Computed values

At the PBEsol level, Ge1 Si1 Sn2 (C2, No. 5) (+2.4% uniaxial strain along [100]) shows a DOS near EF (about ±0.2 eV) of 0.030 states/eV per atom, an energy relative to the unstrained structure of 4.224 meV/atom and an axial stress under uniaxial loading (tensile positive) of 2.015 GPa.
According to MACE-MPA-0 (machine-learned potential), Sr2Bi2O7 (Imma) has a ΔHf of -1.86 eV per atom.
According to SevenNet-l3i5+D3(BJ) (machine-learned potential), Mg3CdO2S2 (C2) has a lowest ω_opt(Γ) (< 0 if imaginary) of 88.96 cm^-1.
At the PET-OMat-S (machine-learned potential) level, C1 Fe2 Ga1 (C2/m, No. 12) (remark: not the ground state) shows a lowest ω_opt(Γ) (< 0 if imaginary) of 99.69 cm^-1.
According to HSE06, As1 Ca1 Rb1 (P4/nmm, No. 129) has a theoretical bandgap of 2.00 eV.
According to HSE03, Sr2RuAgN (P4/mmm) has a DOS near EF (about ±0.2 eV) of 0.325 states/eV per atom.
According to r2SCAN+D3(BJ)-ATM, Cd3 Rh4 Ti1 (P4/mmm, No. 123) has a theoretical bandgap of 0.00 eV.
At the PBEsol level, Au1 Rb1 S2 (P4/mbm, No. 127) shows a second-order elastic constant C33 of 112.1 GPa, a second-order elastic constant C44 of 10.27 GPa, an isotropic Poisson ratio (VRH) of 0.285, a longitudinal sound speed in the polycrystalline material of 2.825 km s⁻¹, a speed of sound (shear waves, polycrystal) of 1.550 km s⁻¹ and a θD from the mean sound velocity of 173.6 K.
At the HSE06 level, Au1 F6 Fe1 (R-3, No. 148) shows a theoretical bandgap of 2.58 eV.
At the evGW0@PBEsol level, MgZnGe2O6 (C2/c) shows a theoretical bandgap of 4.98 eV.
According to HSE06, Li1 Pd1 Zr4 (P4/mmm, No. 123) has a second-order elastic constant C33 of 67.80 GPa, a second-order elastic constant C44 of 54.84 GPa, an isotropic Poisson ratio (VRH) of 0.287, a longitudinal sound speed in the polycrystalline material of 4.336 km s⁻¹, a speed of sound (shear waves, polycrystal) of 2.370 km s⁻¹ and a θD from the mean sound velocity of 286.7 K.
At the r2SCAN level, Mg1 Pb5 S1 Se5 (P2/m, No. 10) shows a lowest ω_opt(Γ) (< 0 if imaginary) of 18.90 cm^-1.